Simulation summary

- 3R-AgInO2: GLLB-SC computed bandgap energy 1.37 eV; vs observed: band gap 1.9 eV (α, delafossite)
- ZnCuIr4Sn4 (C2/m): r²SCAN formation energy -0.17 eV/atom
- Y2Ga2Se (C2/m): r²SCAN+SOC mean density of states in a window of roughly ±0.4 eV centred on EF 0.223 states/eV per atom
- TaNbPd (P4/nmm): r²SCAN ab-plane electron-phonon resistivity at room temperature 16.54 μΩ-cm, ρph(300 K) along c 34.71 μΩ-cm, electron-phonon mass enhancement parameter λ 0.469, electron MFP at room temperature 5.694 nm
- CuAgHgSnS4 (I-4), biaxial ε∥ = +2.25%, (001) plane: LDA (remark: without LO-TO splitting) highest-frequency Γ mode without LO–TO splitting 325 cm-1
- TiSn (P6/mmm): r²SCAN formation energy -0.30 eV/atom
- Pb3HgTe4 (P4/mmm): HSE06 computed bandgap energy 0.00 eV
- Ag2Cu3In (P-62m): PBEsol bulk elastic modulus 127 GPa
- TaVGa2 (Amm2), under biaxial strain of +1.6% in the (001) plane, other dimensions fixed: r²SCAN avg. NN distance rNN 2.509 Å, shortest V–X distance (X in the first shell) 2.583 Å, longest V bond length in the first coordination shell 3.372 Å
- Na3F2Cl (P-3m1): WC lowest q = 0 optical phonon frequency ν_opt (minus sign if imaginary) 105.7 cm-1
- rock salt PbSe (Fm-3m), pressure: 2 GPa: HLE17 computed Eg (direct) 1.069 eV; vs observed: PbSe (rocksalt, Fm-3m) at ambient pressure: smallest direct gap 0.29 eV (300 K)
- RbRhTe2 (P-3m1): HSE06 computed Eg (direct) 1.566 eV
- Mg2ZrS3O (Cm): TM formation energy -1.80 eV/atom
- Zn3GeN (Pm-3m): N12 mean density of states in a window of roughly ±0.2 eV centred on EF 0.432 states/eV per atom
- Sr2PtAl (R3m), +2% strain along the [11-20] axis, no transverse cell relaxation: HISS mean density of states in a window of roughly ±0.2 eV centred on EF 0.659 states/eV per atom, average Fermi velocity 5.471 10⁵ m/s, energy relative to the unstrained structure 2.424 meV per atom, applied uniaxial stress (σ > 0 for tension) 1.037 GPa
- InAl4N5 (R3m): r²SCAN (remark: without LO-TO splitting) highest-frequency Γ mode without LO–TO splitting 867 cm-1
- MgRhCu2 (P4/mmm): PBEsol V/N 13.1 A^3/atom
- Mg4ZrSnO8 (P2/m): rigid-ion Morse (force field) V/N 11.4 A^3/atom
- GaAl4P2As3 (R3m): HSE06 (remark: doubtful: it includes the strain energy of another functional's geometry) formation energy -0.63 eV/atom
- PtNi2Ge3 (P4/mmm): PBEsol (remark: without LO-TO splitting) highest-frequency Γ mode without LO–TO splitting 197 cm-1
- NbPtGe (P21/m): PET-OMat-S (machine-learned potential) bulk elastic modulus 163 GPa
- Cu2ZnSnS2Se2 (Fmm2): MACE-MPA-0 (machine-learned potential) V/N 22.1 A^3/atom
- Gd3Pd2Rh4In3 (Imm2): PBEsol crystallographic density Dx 10.94 g/cm3, avg. NN distance rNN 2.857 Å, unit cell dimension a 4.754 Å, lattice constant b 14.28 Å, lattice parameter c 6.445 Å, average bond length from Pd to its 8 closest atoms 2.880 Å
- Cu3In2RhO6 (C2/m): PET-OMAD-S (machine-learned potential) V/N 12.9 A^3/atom